Simulation summary

| crystal | symmetry | case | method | remark | result |
|---|---|---|---|---|---|
| rhombohedral calcium stannate | R-3, #148 | (0001) in-plane biaxial strain of -4.5%, no out-of-plane cell relaxation | r²SCAN | doubtful | hole effective mass mh* harmonically averaged over directions 2.384 mₑ |
| tetragonal La₂Ni₃MnSi₄ | P-4m2, #115 | - | PET-OMat-S (machine-learned potential) | without LO-TO splitting | highest-frequency Γ mode without LO–TO splitting 338 cm^-1 |